First-principles data

1. Na4NiPtSe4 (Cm): hybrid DFT (HSE06) (remark: doubtful: it includes the strain energy of another functional's geometry) enthalpy of mixing ΔH_mix from the Cmc21 end members Na₂PtSe₂ and Na₂NiSe₂ 5.724 meV atom⁻¹
2. Fe6AlGe (P-6m2), neutral Al-on-Fe antisite (site 2 of 2), 24-atom cell, from the pure elements: OFR2 (remark: doubtful: it includes the strain energy of another functional's geometry) E_f -0.13 eV
3. ordered In₀.₁₂₅Ga₀.₂₅Al₀.₆₂₅N (P3m1, #156), neutral antisite Ga on the In sublattice, simulation box of 64 atoms: SCAN0 calculated largest energy gap near the Fermi level 4.088 eV, calculated E_LUMO − E_HOMO 4.088 eV
4. ordered In₀.₅Al₀.₅Se (I4/mcm, #140), Te on the Se site, 1 of 16 replaced: PET-OMat-S (machine-learned potential) substitution energy 0.72 eV
5. HfTa4C4 (I4/m): SG4 cell volume per atom 12.3 Å³/atom
6. Ta₃W₂N₅ (P-6m2, #187), neutral Ta-site vacancy (site 1 of 2), simulation box of 40 atoms: hybrid DFT (HSE06) DOS near EF (about ±0.4 eV) 0.231 states/eV per atom
7. Co₂FeSi (Fm-3m, #225), Ag on the Fe site, 1 of 8 replaced: PBEsol+DMFT maximum PM-phase persistent d-shell moment 2.525 μB, maximum short-time (τ = 0) d-shell moment 2.729 μB
8. Hf₃Co (Cmcm, #63): hybrid DFT (HSE06) cell volume per atom 19.4 Å³/atom